MgScAl6 (P4/mmm) by DFT (r2SCAN) → N(E) within ~0.2 eV of E_F 0.360 states/eV per atom
NbTa (Cmmm), on the lattice of NbMo by DFT (PBEsol) → N(E) within ~0.2 eV of E_F 1.288 states/eV per atom, average Fermi velocity 5.810 10⁵ m/s
ZrHf₂Se₄Te₂ (Cm, No. 8), 4 GPa by rev-vdW-DF2 → N(E) within ~0.2 eV of E_F 0.237 states/eV per atom
Si4H8N2S2 (C2/c) by r2SCAN+rVV10 → m_e* 1.21 m0
RuLa₂LiO₆ (C2/m, No. 12), -1.2% (001) biaxial strain by hybrid DFT (HSE06) → theoretical energy band gap 2.2 eV
CFN (Pmmn, No. 59) by DD-r2SCANH → theoretical E_g^dir 10.88 eV
AlAuSiSe₄ (I-4, No. 82) by DFT (r2SCAN) → m_h* (harmonic average over directions) 0.996 m0
Bi₂LaO₄Cl (P4/mmm, No. 123) by r2SCAN+rVV10 → m_h* (harmonic average over directions) 1.007 m0, median optical transition energy 6.707 eV
C₄H₇I₂NS₂ (Cc, No. 9), uniaxial strain ∥ [010]: +2.4%, transverse dimensions constant by DFT (r2SCAN) → theoretical energy band gap 2.5 eV
Mo₄ZrHfO₁₆ (C2, No. 5), +1% (001) biaxial strain by DFT (r2SCAN) → m_e* 1.66 m0
Mo₄Ru₃Nb₂ (P-3m1, No. 164) by DFT (r2SCAN) → N(E) within ~0.2 eV of E_F 0.993 states/eV per atom
GaAlNp (P6₃/mmc, No. 194) by HISS → N(E) within ~0.4 eV of E_F 0.440 states/eV per atom, degree of spin polarisation around E_F 12.59 %, largest on-site spin moment 3.650 μB